{"formula": "1T-NbS2", "sg": "P-3m1", "case": "neutral S vacancy, under +1% of biaxial strain in the (0001) plane, 27-atom cell, Nb-rich", "xc": "r2SCAN+rVV10", "remark": "doubtful: it includes the strain energy of another functional's geometry", "ΔE_f [eV]": 0.2}
{"formula": "fcc nickel", "case": "(111) slab, 4.1 Å film", "xc": "LDA (VWN)", "density of states within about 0.2 eV of the Fermi energy [states/eV per atom]": 2.102, "spin polarization P close to the Fermi level [%]": -82.30, "largest single-site spin moment (m_max) [Bohr magnetons]": 0.729}
{"formula": "cubic Cs3KCl4", "sg": "Im-3m, No. 229", "xc": "PBE", "remark": "doubtful: the cell and its end members may not have kept one structure", "formation energy referenced to the Pm-3m phases of CsCl and KCl [meV per atom]": 20.19}
{"formula": "monoclinic Fe3Co2Ni3", "sg": "Pm, No. 6", "xc": "EAM (force field)", "volume [Å^3/atom]": 11}